[r2SCAN] La2BeSiO6 (space group Fm-3m): shear modulus = 105 GPa, elastic modulus = 270 GPa
[r2SCAN+U+rVV10] NiO2 (nickel(IV) oxide) (space group Pnnm): shear modulus = 62 GPa, elastic modulus = 163 GPa